Calculated properties

According to DFT-HSE06, the (110) Pd₄NiIn₅ surface in P4/mmm (slab thickness = 9.0 Å) (remark: doubtful: it includes the strain energy of another functional's geometry) has a γ_surf of 0.91 J m⁻².
According to DFT-HSE06, the (100) surface of RbCrI3 in C2/m (13.6 Å film) (remark: doubtful: the cell's symmetry or starting geometry may have kept it from a lower structure) has a γ_surf of 0.11 J m⁻².
According to HSE03, the (100) Mg₅In surface in Amm2 (slab thickness = 4.8 Å) (remark: doubtful: it includes the strain energy of another functional's geometry) has a γ_surf of 0.73 J m⁻².
According to DFT-r2SCAN, the (100) surface of Ti8Ir2Ga in C2/m (11.3 Å film) has a γ_surf of 2.41 J m⁻².
At the DFT-HSE06 level, the (110) EuHg surface in Pm3̄m (slab thickness = 10.7 Å) (remark: doubtful: it includes the strain energy of another functional's geometry) shows a γ_surf of 0.55 J m⁻².
At the HISS+SOC level, the (100) HfRuPtSi₂ surface in I4̄m2 (slab thickness = 7.9 Å) (remark: doubtful: it includes the strain energy of another functional's geometry) shows a γ_surf of 2.46 J m⁻².
At the DFT-r2SCAN level, the (0001) surface of Ti3Nb2Al2 in R-3m (20.0 Å film) shows a γ_surf of 2.54 J m⁻².
At the DFT-PBEsol level, the (001) La₂NiS surface in Cmcm (slab thickness = 4.1 Å) shows a γ_surf of 1.09 J m⁻².
According to DFT-HSE06, the (112̄0) LaAlSi₂ surface in P3̄m1 (slab thickness = 10.4 Å) (remark: doubtful: it includes the strain energy of another functional's geometry) has a γ_surf of 0.95 J m⁻².
According to SevenNet-l3i5 (machine-learned potential), the (101) Cr₃Mn₄ surface in I4/mmm (slab thickness = 8.2 Å) has a γ_surf of 3.20 J m⁻².
According to r2SCAN+SOC, the (10-10) surface of LaIr2PdAl4 in R-3m (3.7 Å film) (remark: doubtful: it includes the strain energy of another functional's geometry) has a γ_surf of 1.68 J m⁻².
At the SevenNet-l3i5 (machine-learned potential) level, the (001) MgNi₄As₂ surface in P4₂/mnm (slab thickness = 5.5 Å) shows a γ_surf of 1.24 J m⁻².